{"compound": "monoclinic ZrO2(-111), hydroxylated with 2.3 nm⁻² terminal OH, 2.3 nm⁻² bridging OH and 2.3 nm⁻² H2O", "system": "reaction O-H* + SiH3(NiPr2) → O-SiH3* + HNiPr2 (first ligand exchange), 1.33 nm² cell", "method": "r2SCAN+rVV10", "remark": "other bonds change too", "d(H–N) at the TS (bond formed) [Å]": 1.29, "d(Si–O) at the TS (bond formed) [Å]": 2.84, "TS bond length of the O–H bond that is cleaved [Å]": 1.21, "TS bond length of the Si–N bond that is cleaved [Å]": 1.84, "lower limit of the transition-state imaginary frequency [1/cm]": 801}